- MoCrAsP₃ [Cm]: HSE06 density of states within about 0.4 eV of the Fermi energy 0.153 states/eV per atom, ΔH_mix relative to MoCrAs₄ (Cm) and MoCrP₄ (Cm) 39.84 meV atom⁻¹
- Ca₂Zn₃GaGe₄ [C222], zinc-site mercury (4-fold site), substitution level 1/9: r²SCAN+SOC density of states within about 0.4 eV of the Fermi energy 0.201 states/eV per atom
- Ta₂Nb₃C₂N₃ [P3m1], carbon-site phosphorus (next to 6 Ta), substitution level 1/8: HSE12s density of states within about 0.4 eV of the Fermi energy 0.370 states/eV per atom
- ScTiCu₄GaAl [P4/mmm]: SOGGA density of states within about 0.4 eV of the Fermi energy 0.321 states/eV per atom
- Sr₃RhIn₃Sn₂ [P31m], neutral missing tin atom, cell size N_atoms = 27: PBEsol (remark: doubtful: the average over energy may be far from the value at the Fermi level itself, and can even change the other way) density of states within about 0.4 eV of the Fermi energy 0.553 states/eV per atom
- purple plague (AuAl₂), aluminum-site silicon, substitution level 1/16: PBEsol density of states within about 0.4 eV of the Fermi energy 0.275 states/eV per atom
- Ti₃VCN₃ [R3m], nitrogen-site phosphorus (site 2 of 3), substitution level 1/12: PBEsol density of states within about 0.4 eV of the Fermi energy 0.394 states/eV per atom
- Sc₅BiTe₄ [Immm], neutral bismuth on the scandium site (site 2 of 3), cell size N_atoms = 30: r2SCAN density of states within about 0.4 eV of the Fermi energy 0.673 states/eV per atom
- W₃Rh₅ [Amm2], neutral missing tungsten atom (site 2 of 3), cell size N_atoms = 32: HSE06 density of states within about 0.4 eV of the Fermi energy 0.519 states/eV per atom
- Mg3VRh4 [P4/mmm]: r2SCAN density of states within about 0.4 eV of the Fermi energy 0.606 states/eV per atom, spin polarization near the Fermi level 29.21 %, highest spin moment of any atom 0.644 Bohr magnetons
- Pd5Sn [C2/m]: r2SCAN density of states within about 0.4 eV of the Fermi energy 0.735 states/eV per atom
- Ti₄Ir₃ [P6₃/m], neutral iridium on the titanium site (next to 5 Ir and 7 Ti), cell size N_atoms = 28: BEEF-vdW density of states within about 0.4 eV of the Fermi energy 0.707 states/eV per atom
- Ta6MoC7 [C2/m], neutral C vacancy (site 3 of 4), 42-atom cell: HSE12+SOC density of states within about 0.4 eV of the Fermi energy 0.243 states/eV per atom
- ordered PtS₀.₂₅Se₁.₇₅ [P3m1], selenium-site bromine (site 1 of 7), substitution level 1/21: r²SCAN+rVV10+SOC density of states within about 0.4 eV of the Fermi energy 0.271 states/eV per atom
- ZrNi₄In [F4̄3m], indium-site aluminum, substitution level 1/4: mBEEF density of states within about 0.4 eV of the Fermi energy 0.775 states/eV per atom
- Co₂AuSn [Pmmm], neutral missing tin atom, 32-atom simulation cell, +1% equibiaxial strain parallel to (100), a {110} plane of the underlying tetragonal lattice: r2SCAN (remark: doubtful: the cell isn't fully relaxed) density of states within about 0.4 eV of the Fermi energy 0.641 states/eV per atom, spin polarization near the Fermi level -50.73 %, total magnetic moment per cell 26.6 Bohr magnetons, highest spin moment of any atom 2.004 Bohr magnetons
- Mg5Y3 [Cmmm], Zn substituting for Mg (site 3 of 3), 1 in 20: HSE06 density of states within about 0.4 eV of the Fermi energy 0.614 states/eV per atom
- MnNiS4 [Imma], N substituting for S (next to 2 Mn and 1 Ni), 6.25% N: HISS (remark: not the ground state) density of states within about 0.4 eV of the Fermi energy 0.131 states/eV per atom, spin polarization near the Fermi level 97.95 %, total magnetic moment per cell 11 Bohr magnetons, highest spin moment of any atom 3.516 Bohr magnetons
- TaRuCoPt [Pmmm], cobalt-site zinc, substitution level 1/8: HSE06 density of states within about 0.4 eV of the Fermi energy 0.319 states/eV per atom
- Ca₂Pd₃AgSb₄ [P4̄m2], neutral calcium on the palladium site (5-fold site), cell size N_atoms = 30: r2SCAN density of states within about 0.4 eV of the Fermi energy 0.392 states/eV per atom
- Pd₁₂Au₃Sb [P4/mmm]: vdW-DF2 density of states within about 0.4 eV of the Fermi energy 1.063 states/eV per atom
- Nb₂VS₆ [P3̄1m]: r²SCAN+D3(BJ) density of states within about 0.4 eV of the Fermi energy 0.437 states/eV per atom, spin polarization near the Fermi level 23.02 %, highest spin moment of any atom 1.631 Bohr magnetons, ΔH_mix relative to VS₂ (P3̄m1) and NbS₂ (P3̄m1) -12.48 meV atom⁻¹
- Ti₃NbGe₈ [C222]: HSE06 density of states within about 0.4 eV of the Fermi energy 0.236 states/eV per atom
- BaAu₂AlSn [Cmme]: BEEF-vdW density of states within about 0.4 eV of the Fermi energy 0.485 states/eV per atom
- Au₁₀Zn₂Bi [P1̄]: r2SCAN density of states within about 0.4 eV of the Fermi energy 0.320 states/eV per atom
- Cu3Au-type MnPt₃, platinum-site iridium, Ir doping level: 8.33%: r2SCAN density of states within about 0.4 eV of the Fermi energy 0.679 states/eV per atom, spin polarization near the Fermi level 22.93 %, highest spin moment of any atom 3.961 Bohr magnetons
- ordered Ta₂.₅Nb₀.₅Rh [P4̄m2]: BEEF-vdW density of states within about 0.4 eV of the Fermi energy 0.730 states/eV per atom
- Li₂CuRhO₄ [P2/m]: PBEsol density of states within about 0.4 eV of the Fermi energy 0.465 states/eV per atom, spin polarization near the Fermi level -2.34 %, highest spin moment of any atom 0.327 Bohr magnetons
- Mg₃Ag₃Sn [P6₃/m]: MS1 density of states within about 0.4 eV of the Fermi energy 0.287 states/eV per atom
- TaMoS₄ [P1]: r²SCAN+D3(BJ) density of states within about 0.4 eV of the Fermi energy 0.432 states/eV per atom
- Zr₅TaGe₄ [P4/m], germanium-site antimony, substitution level 1/12: r2SCAN density of states within about 0.4 eV of the Fermi energy 0.578 states/eV per atom
- TiNbW2N4 [Amm2], O substituting for N (next to 2 Nb, 1 Ti and 3 W), 1 in 12: HISS density of states within about 0.4 eV of the Fermi energy 0.287 states/eV per atom